{"formula": "Hf2TiN3", "sg": "Immm", "case": "(001) slab, 18.7 Å film", "xc": "vdW-DF2", "E_vac − E_F [eV]": 3.3}
{"formula": "beta-Si3N4", "sg": "P63/m", "case": "point defect v_N^× (site 2 of 2), 28-atom cell, Si-rich", "xc": "PET-OMat-S+D3(BJ) (machine-learned potential)", "ΔE_f [eV]": 3.0}
{"formula": "MnP-type NiSi", "sg": "Pnma", "experimental value": "formation enthalpy -85.3 kJ/mol (298 K)", "xc": "DFT (PBE)", "remark": "doubtful: it includes the strain energy of another functional's geometry", "ΔH_f [eV atom⁻¹]": -0.5}
{"formula": "VSnSe4", "sg": "C2/m", "case": "2D slab, 2 layers", "xc": "PBE+D3(BJ)", "DOS within ~0.2 eV of E_F [states/eV per atom]": 0.483, "largest single-site spin moment (m_max) [μ_B]": 0.904}
{"formula": "ordered Ge0.5Si0.5O2", "sg": "Pmn21", "xc": "HSE06@PBE", "computed E_g^dir [eV]": 4.854}
{"formula": "PbTiBr6", "sg": "R3", "case": "2D slab, 4 layers", "xc": "rSCAN", "remark": "doubtful", "electron affinity χ [eV]": 5.9}
{"formula": "Re2MoO9", "sg": "Cmmm", "xc": "DFT (PBE)", "DOS within ~0.4 eV of E_F [states/eV per atom]": 0.311}
{"formula": "ordered Sn0.5Ge0.25Si0.25", "sg": "R3m", "xc": "PET-OMAD-S (machine-learned potential)", "C44 [GPa]": 22.06, "Voigt-Reuss-Hill Poisson ratio ν_VRH": 0.295, "Vickers hardness H_V from an empirical formula [GPa]": 3.814, "longitudinal sound speed in the polycrystalline material [km s⁻¹]": 4.135, "shear sound speed (polycrystalline) [km s⁻¹]": 2.231, "θ_D^el [K]": 245.1}
{"formula": "ReO3-type AlF3", "case": "point defect F_i^×, 32-atom cell, F-rich", "xc": "SevenNet-0+D3(BJ) (machine-learned potential)", "ΔE_f [eV]": 0.5}
{"formula": "MgCd4S4Te", "sg": "I-4m2", "case": "(100) slab, 8.6 Å film", "xc": "WC", "E_vac − E_VBM [eV]": 5.2}
{"formula": "TaMoN2", "sg": "P3m1", "case": "point defect H_i^×, 32-atom cell, from the pure elements", "xc": "r2SCAN meta-GGA", "ΔE_f [eV]": 2.0}
{"formula": "corundum-type In2O3", "sg": "R-3c", "case": "neutral In vacancy, 30-atom cell, O-rich", "xc": "DFT (PBEsol)", "remark": "doubtful: it includes the strain energy of another functional's geometry", "ΔE_f [eV]": 4.7}
{"formula": "hexagonal TaSi2", "case": "(0001) slab, 11.0 Å film", "xc": "DFT (PBEsol)", "remark": "doubtful: it includes the strain energy of another functional's geometry", "surface energy per unit area [J m-2]": 2.6}
{"formula": "NbMoS2Se2", "sg": "P-6m2", "case": "point defect In_Nb, 1 in 4", "xc": "PBE+D3(BJ)", "unit-cell edge length a [Å]": 3.327, "lattice parameter c [Å]": 12.24, "mean dopant-site bond length (CN = 6) [Å]": 2.597, "lattice volume change on a per-atom basis [%]": 2.557}
{"formula": "CsY", "case": "(10-10) slab, about 8 Å thick, with Rb for the outermost Cs", "xc": "DFT (PBEsol)", "DOS within ~0.2 eV of E_F [states/eV per atom]": 1.678}
{"formula": "anatase HfO2", "sg": "I41/amd", "case": "point defect v_Hf^×, 30-atom cell", "xc": "DFT (PBE)", "net spin magnetization integrated over the cell [μ_B]": 4, "largest single-site spin moment (m_max) [μ_B]": 0.569}
{"formula": "VSiC2", "sg": "R3m", "case": "point defect Fe_V, 1 in 7", "xc": "DFT (PBE)", "DOS within ~0.4 eV of E_F [states/eV per atom]": 0.459, "spin polarization near E_F [%]": -16.07, "net spin magnetization integrated over the cell [μ_B]": 1.835, "largest single-site spin moment (m_max) [μ_B]": 2.012}
{"formula": "ordered Sc0.75Al0.25N", "sg": "C2/m", "xc": "r2SCAN meta-GGA", "bulk elastic modulus [GPa]": 221}
{"formula": "HfNbCrN3", "sg": "P3m1", "case": "(11-20) surface, 9.5 Å film", "xc": "MACE-MPA-0 (machine-learned potential)", "surface energy per unit area [J m-2]": 2.0}
{"formula": "β-tin-type InSb", "case": "point defect Hg_In, under -1% of biaxial strain in the (001) plane, 6.25% Hg", "xc": "DFT (PBEsol)", "unit-cell edge length a [Å]": 5.750, "lattice parameter c [Å]": 3.202, "mean dopant-site bond length (CN = 6) [Å]": 3.020, "lattice volume change on a per-atom basis [%]": 0.320}
{"formula": "GaP", "case": "(110) slab, 15.6 Å film", "experimental value": "surface energy 1.9 J/m² (zinc-blende, (110) face)", "xc": "DFT (PBE)", "surface energy per unit area [J m-2]": 0.7}
{"formula": "Bi5SbTe3Se6", "case": "2D slab", "xc": "DFT-LDA", "remark": "doubtful: it includes the strain energy of another functional's geometry", "mixing enthalpy ΔH_mix with respect to Bi5SbTe9 and Bi5SbSe9 in the same 2D structure [meV/atom]": 26.36}
{"formula": "In", "sg": "Cmce", "xc": "SCAN", "DOS within ~0.2 eV of E_F [states/eV per atom]": 0.212, "mean magnitude of the group velocity on the Fermi surface [10⁵ m/s]": 7.828}
{"formula": "GaSc2Al3N6", "sg": "Amm2", "case": "point defect O_N (site 4 of 6), 1 in 12", "xc": "DFT (PBEsol)", "energy of substitution [eV]": -1.6}